Calculated properties

Y$_{6}$WO$_{12}$ in R$\bar{3}$, (0001) facet, terminated by 3 O over 3 O and 3 Y / r²SCAN / surface energy: 0.89 J/m2
BaAg$_{2}$GeS$_{4}$ in I$\bar{4}$2m, (001) facet, terminated by half a layer of Ag over 2 S / r²SCAN / surface energy: 0.35 J/m2
RbC2N7O6 in P-1, (001) surface, ending in O over N / r²SCAN / surface energy: 0.05 J/m2
SrRhGeN in P4/nmm, (100) facet, terminated by SrRhGeN over SrRhGeN / r²SCAN / surface energy: 1.30 J/m2
KCoP$_{3}$O$_{9}$ in P$\bar{6}$c2, (11$\bar{2}$0) facet, terminated by 2 O (out of 5 O) over half a layer of P$_{2}$O$_{4}$, O, P, 3 O (out of 5 O) and P / r2SCAN+U / surface energy: 0.58 J/m2
K$_{3}$AsS$_{4}$ (potassium thioarsenate) in Pnma, (010) facet, terminated by K over S / r2SCAN+rVV10 / surface energy: 0.32 J/m2
Na$_{3}$In(PO$_{4}$)$_{2}$ in C2/m, (111) facet, terminated by half a layer of Na over O / r²SCAN / surface energy: 0.67 J/m2
orthorhombic CeAu4Si2 in Cmmm, #65, (110) face, terminated by a half-occupied layer of Ce, with Au beneath / r²SCAN / surface energy: 1.15 J/m2